Calculated properties

Task: estimate the hybrid DFT (HSE06) result for gallium incorporated on the cobalt sublattice in L12 TaCo₃ (1 out of 24).
Answer: average DOS within approximately ±0.4 eV of the Fermi level 0.348 states/eV per atom